At the HSE level, the neutral point defect V_La in YLa2Sb2 (P4/mbm, No. 127) (pure-element reservoirs, 30-atom supercell) (remark: doubtful: it includes the strain energy of another functional's geometry) shows a formation energy of 2.3 eV. According to r2SCAN+D3(BJ)+SOC, the (101) face of Al4Ir5Mo (P4/mmm, No. 123) (11.4 Å slab) has a calculated band gap of 0.0 eV. At the HSE level, CrAg2Cs2Te4 (C2/m, No. 12) shows a volume of 33 Å³/atom. At the HSE level, a (010) film of BaSr2FeO5 (about 12 Å thick (on the ordered crystal's own axes), with Se for the outermost O) shows a magnetic moment of 0.6 μB/atom. At the HSE level, the neutral point defect Pd_Y in AgPdY2 (P4/mmm, No. 123) (pure-element reservoirs, 32-atom supercell) (remark: doubtful: it includes the strain energy of another functional's geometry) shows a formation energy of 0.0 eV. At the HSE level, Co5Rh4 (I4/mmm, No. 139) shows a density of states within about 0.2 eV of the Fermi level of 0.479 states/eV per atom, a spin polarisation near the Fermi level of -56.54 % and a largest spin moment on one atom of 2.206 μB. At the HSEsol level, AlWO4 (C2/m, No. 12) shows a calculated widest gap near the Fermi level of 2.306 eV and a calculated gap between filled and empty levels of 2.306 eV. According to r²SCAN, the point defect Sn_In in InCo2Ta (Fm-3m, No. 225) (with 12.5% tin) has a density of states within about 0.4 eV of the Fermi level of 0.205 states/eV per atom, a spin polarisation near the Fermi level of 69.00 %, a net spin moment of the cell of 17 μB and a largest spin moment on one atom of 1.240 μB. At the GGA-PBEsol level, the neutral point defect In_Zn (4-fold site) in In4Zn3La2Mg (P-4m2, No. 115) (30-site supercell) shows a density of states within about 0.4 eV of the Fermi level of 0.331 states/eV per atom. At the HSE level, Sr2BiSbV2O10 (P1) shows a volume of 16 Å³/atom. At the r2SCAN+SOC level, the (110) face of IrMoZrHf (F-43m, No. 216) (9.2 Å slab) shows a density of states within about 0.2 eV of the Fermi level of 0.965 states/eV per atom. According to HSE, W substituting for Ta (8-fold site) in Ta4Al3 (P6/mmm) (1 in 16) has a density of states within about 0.4 eV of the Fermi level of 0.602 states/eV per atom. At the r²SCAN level, the point defect Pd_Mn in Al6Mn (Cmcm, No. 63) (substituted fraction x = 1/6) shows a density of states within about 0.4 eV of the Fermi level of 0.291 states/eV per atom. According to WC, the neutral point defect V_Cl in potassium dichloroiodate(I) (KICl2) (C2/c, No. 15) (32-site supercell) has a net spin moment of the cell of 1 μB and a largest spin moment on one atom of 0.601 μB. According to r2SCAN+D3(BJ), the (11-20) face of HgCd3S2Te2 (P3m1, No. 156) (4.4 Å slab) has a calculated smallest direct gap of 2.463 eV. At the TM level, the neutral point defect V_Ca in a sheet of CaO4Cl2 (pure-element reservoirs, 28-atom supercell) (remark: doubtful: it includes the strain energy of another functional's geometry) shows a formation energy of 8.6 eV.